First-principles data

GW (G0W0 from HSE06) predicts that CaGe2O5 in P-1 has a calculated E$_g$ (direct) of 5.716 eV. HSE06+D3(BJ) predicts that STaTe$_3$Zr in #156 ((0001) in-plane biaxial strain of +1.5%) has an electronic density of states near the Fermi level (within about 0.2 eV) of 0.482 states/eV per atom, a strain energy of 4.825 meV/atom and an avg. in-plane stress (+ = tension) of 2.024 GPa.